DFT results

With PBE, we obtain for the neutral point defect V_Al (site 1 of 2) in ordered Ga0.5Al1.5O3 (#148) (supercell of 40 atoms) a net spin moment of the cell of 3 μB and a largest spin moment on one atom of 0.265 μB. Calculations on a (100) film of NbWO4 (t_film ≈ 11 Å, surface ∥ parent {110}_tet, Se replacing the outermost O) with PBE yield a calculated band gap of 0.0 eV. Calculations on the point defect Ag_Zn (site 1 of 2) in ordered Mg0.5Zn0.5O (#156) (on 1 of 8 sublattice sites) with PBEsol yield a substitution energy of 3.9 eV. With r2SCAN, we obtain for the point defect Ga_Cd in Cd2ZnCl6 (#164) (25% Ga substitution) a net spin moment of the cell of 0.999 μB and a largest spin moment on one atom of 0.371 μB. With LDA, we obtain for the point defect C_P (site 6 of 7) in Zr2Co6Cu6P7 (#6) (14.3% C substitution) a density of states within about 0.4 eV of the Fermi level of 0.542 states/eV per atom, a net spin moment of the cell of 0.000 μB and a largest spin moment on one atom of 0.000 μB. Calculations on the neutral point defect Nb_Ta (site 2 of 2) in TiTa2NbC4 (#160) (supercell of 32 atoms) with r2SCAN yield a density of states within about 0.4 eV of the Fermi level of 0.311 states/eV per atom. Calculations on the CaAg(100) surface (#63) (d_slab = 6.1 Å) with PBE yield a density of states within about 0.2 eV of the Fermi level of 0.679 states/eV per atom. With PBE, we obtain for a sheet of TlIn2I3 an energy of mixing from InI and TlI as such sheets of 0.592 meV/atom. With revTPSS, we obtain for the neutral point defect V_C in Ti3CN2 (#11) (supercell of 24 atoms) a density of states within about 0.4 eV of the Fermi level of 0.358 states/eV per atom. With PBE, we obtain for the point defect Si_In (4-fold site) in In2CS (#156) (at a (0001) biaxial strain of +1% (ordered structure's axes), site fraction 1/18) a calculated gap between filled and empty levels of 0.000 eV. Calculations on H5As3O10 (P-1) with PBEsol+D3(BJ) (remark: doubtful) yield a hole mass (harmonic mean over directions) of 5.059 m_e. With PBEsol, we obtain for the point defect Hg_In (next to 1 As and 3 P) in In2Ga4P5As (#1) (on 1 of 4 sublattice sites) a substitution energy of 1.1 eV. Calculations on a (110) slab of NiH (nickel monohydride) (#225) (d_slab = 3.9 Å) with LDA (remark: doubtful: it includes the strain energy of another functional's geometry) yield a surface energy of 2.3 J/m2. With HSE03, we obtain for a (11-20) slab of LiAlS2 (lithium aluminum disulfide) (#156) (d_slab = 9.4 Å) a calculated band gap of 3.1 eV. With PBE, we obtain for the delafossite copper indium oxide(11-20) surface (#166) (d_slab = 5.0 Å) a calculated band gap of 0.3 eV. With HSE06+D3(BJ), we obtain for the antifluorite dimagnesium germanide(111) surface (d_slab = 18.4 Å) an ionization potential of 3.5 eV. With PW91, we obtain for a sheet of TiSSe (#160) (2L) (remark: doubtful: the smearing may have much effect on the result) an ionization potential of 6.3 eV. Experiment gives bulk Si (Fd-3m) a smallest direct gap of 3.5 eV (298 K, at zone centre). Calculations on the diamond cubic elemental silicon(110) surface (slab thickness 9.6 Å, H-passivated) with HSE06 yield a calculated smallest direct gap of 1.695 eV. Calculations on the RuAl2(110) surface (#139) (d_slab = 17.8 Å) with PBE yield a surface energy of 1.7 J/m2. Calculations on a sheet of WTiS2Se2 (Cm) (2 layers) with PBE+D3(BJ) yield a work function of 5.8 eV. Calculations on Ga substituting for Pb in tetragonal PbTiO3 (P4mm) (1 in 6) with PBEsol yield a calculated widest gap near the Fermi level of 1.109 eV and a calculated gap between filled and empty levels of 0.429 eV. As measured, SiO2 (phase not stated) has a mean surface energy of 0.287 J/m² (surface free energy in vacuo). Calculations on the alpha-cristobalite silicon(IV) oxide(100) surface (#92) (d_slab = 7.6 Å) with non-SCC DFTB (tight binding) yield a surface energy of 0.6 J/m2. Experiment gives SnO2 (P42/mnm) an ionisation energy of 7.9 eV. Calculations on the rutile tin(IV) oxide(110) surface (d_slab = 13.5 Å) with LDA yield an ionization potential of 7.8 eV. Calculations on the NiFe(110) surface (#99) (d_slab = 5.3 Å) with MACE-MPA-0 (machine-learned potential) yield a surface energy of 2.4 J/m2.